DFT results

formula, symmetry, case, theory, remark, result
HfZrO4, Pc, "Mg on Hf's site next to Y on Hf's site, polar orthorhombic phase, Hf and Zr in alternate (001) planes, charge 0, spin 1/2, about C1 symmetry, nucleus: Hf with 8 O at 2.04 to 2.63 Å, 2.63 Å from the atom with the most spin", r²SCAN on HSE06 geometries, "a lower, rearranged state exists", Voronoi spin population of the atom -0.008 electrons
amorphous oxide of In and Zn in the atomic ratio 1:3, -, "O atom (bonded to 2 In and 2 Zn; 2.57 Å from the defect) at an O vacancy holding one H (charge -1; as H on metal; the missing O was bonded to 1 In and 3 Zn; nearest metals In at 1.7 Å, Zn at 1.9 Å, Zn at 2.0 Å, Zn at 2.2 Å and Zn at 3.1 Å)", DFT-r2SCAN, "not checked against measurements; a learned potential made the glass; it may ionize in a larger cell; metals trap two of the electrons, and in HSE06 such forms are almost never as stable as charge +1; without the cell's charged background, about 0.2 eV higher per unit of positive charge; with the core hole its sign may differ", "initial-state oxygen 1s core-electron binding energy minus its mean value in the film without defects 0.11 eV; ΔEB(O 1s, initial state) with respect to the same site in the defect-free cell -0.12 eV"
HfO2, #29, Ce-for-Hf substitution, DFT-HSE06, a charge may not be stable; the carriers may be the host's own; a further charge may be stable; not checked against measurements, lower end of the stable charge-state range -2 e
rutile TiO2, -, "Os-for-Ti substitution, M_tot = 2 μ_B at q = +2, M_tot = 3 μ_B at q = +1", HISS, depends on the cell's size; such values missed their lab check, emission FWHM at 0 K for electron capture in charge state +2 0.57 eV
a free-standing (100) film of 6 cation layers cut from β (C2/m) Ga2O3, -, "indexed on a 12.2 × 3.0 × 5.8 Å cell, 2×1 cell, with 5 H2O taken up on each face per 35 Å² cell", one-shot HSE06 on r²SCAN+rVV10 orbitals and geometries, not checked against measurements; some molecules are loosely bound and turn easily; sensitive to the arrangement of H; the k-mesh can miss a band edge, electron affinity χ referenced to the bulk CBM on the side with the higher vacuum level 2.48 eV; electron affinity measured from the bulk EC to the lower of the two surface vacuum levels 2.42 eV
Rh(CH2CHCH2) adsorbed on the Al/Rh-terminated (110) surface of RhAl precovered with Al at 11.9 nm⁻², -, 1.01 nm² surface supercell, RPBE//rev-vdW-DF2, the same calculation in rev-vdW-DF2 missed its lab check on clean surfaces, formation energy referenced to solid Rh and gas-phase CH4 and H2 1.35 eV
trisilylamine adsorbed on bare GaN(10-10), -, "coverage 1.01 per nm², intact", rev-vdW-DF2//r²SCAN+rVV10, "not checked against measurements; at best metastable, as a reacted form is lower in r2SCAN+rVV10", "E_slab+ads − E_slab − E_ads,free -0.99 eV"
gaseous YCl3(thf), -, name: trichloro(tetrahydrofuran)yttrium, ωB97M-V//ωB97X-D3(BJ), -, energy change of the cation on relaxation from the neutral geometry -1.04 eV
Mo, #229, "Ru on one Mo site paired with F displaced from the center of a second, vacant Mo site, supercell with 108 lattice sites", DFT-r2SCAN, -, Ru–F distance in the lowest-energy configuration found 3.45 Å
"aqueous conversion of [Al(C6H15NO3)(H2O)5]³⁺ (octahedral, singlet, ligand bound by 1 alcohol O, protonated at alcohol O ×2 and amine N) to [Al(C6H16NO3)(OH)(H2O)4]³⁺ (octahedral, singlet, ligand bound by 1 alcohol OH, protonated at alcohol O ×2, amine N and coordinated alcohol O)", -, "balanced by liquid water; ligand, in any protonation state: triethanolamine", r²SCAN-D4/SMD//B3LYP-D4 with no outer waters, not checked against measurements, standard Gibbs free energy change at 25 °C 7.1 kJ mol⁻¹
zinc-blende SiGe, #216, "Ag-for-Si substitution, an ordered alloy, charge -1, spin 1, about C3v symmetry, nucleus: Si with 4 Ge at 2.37 to 2.41 Å, 3.9 Å from the atom with the most spin, mean of 3 alike", DFT-HSE06, the ground state is unsure; the isotropic part lacks core polarization, weakest principal silicon-29 hyperfine coupling -3.96 MHz; ²⁹Si principal hyperfine coupling constant (intermediate in magnitude) -3.99 MHz; largest-magnitude principal component of A(²⁹Si) -7.15 MHz
"amorphous mixed oxide of indium, gallium and zinc in the atomic proportions 1:2:1", -, "Ga atom (with a share of the trapped electrons; neighbours O at 1.85, 1.85 and 1.95 Å; nearest metal In at 2.71 Å; 2.54 Å from the defect) at an O vacancy holding one H (charge -1; as H on metal; the missing O was bonded to 1 In and 2 Ga; nearest metals Ga at 1.9 Å, In at 2.0 Å, Ga at 2.5 Å, Zn at 2.7 Å and In at 3.1 Å)", DFT-r2SCAN, "such values missed their lab check; a learned potential made the glass; metals trap two of the electrons, and in HSE06 such forms are almost never as stable as charge +1; includes a lasting rearrangement of the glass; the sign means little, as η is near 1", ⁷¹Ga NMR quadrupolar coupling parameter C_Q 11.7 MHz; quadrupolar asymmetry 0.91
"amorphous silicon nitride with excess silicon and 13 at.% incorporated H (SiN:H, simulated as Si52N56H16)", -, "one H2 molecule, lowest-energy solute site in one amorphous cell, centred 2.24 Å from the nearest atom of the solute-free host, minimum solute–host separation r(H–H) = 2.16 Å", PBE0-D3(BJ) on r²SCAN+rVV10 geometries, not checked against measurements; the glass is a bond-switching model, "binding energy of the dissolved species in the host (free gas as zero, negative if bound) -0.16 eV"
4H-SiC, -, "defect pair of a native C interstitial and a native C interstitial, M_tot = 1 μ_B at q = +1, M_tot = 0 μ_B at q = 0", r²SCAN + one-dimensional multiphonon theory with HSE06 coupling, "other routes probably dominate; such values missed their lab check badly, and real capture can be far faster", "electron-capture cross section of the +1 charge state at 300 K, direct multiphonon process 2e-21 cm²"
"freestanding (111) film of cubic-phase CeO2 (fluorite, space group Fm-3m) with a thickness of 6 cation layers", -, "(1×2) surface supercell, unpassivated, 2 La_Ce + 1 V_O per 102 Å², dopants in the central layers", one-shot HSE06 on r²SCAN+rVV10 orbitals and geometries, not checked against measurements; one-shot gaps come out too wide in this compound; the k-mesh can miss a band edge, electron affinity Eea of the termination with the higher vacuum energy 2.85 eV; electron affinity (EA) on the lower-vacuum-level side 2.73 eV; calculated bandgap (counting any surface states) 4.33 eV
RhH(PF3)4 adsorbed on Rh(111) precovered with 1.9 PF3 per nm², -, 1.57 nm² cell, RPBE//rev-vdW-DF2, the same calculation in rev-vdW-DF2 missed its lab check on clean surfaces; it binds differently on the clean surface, adsorption energy relative to that on the clean surface (positive = destabilized) -0.38 eV